Computed values

LiCu$_{2}$AsS$_{4}$ (I-42m, tetragonal) by r²SCAN with spin-orbit coupling => r2SCAN Rashba fraction of the CBM spin texture 0.00 %, valence-band-edge valley splitting calculated with r²SCAN 0.000 meV